Calculations on Cs2LaNp3O12 (#166) with r2SCAN yield a magnetic moment per atom of 0.03 μB/atom.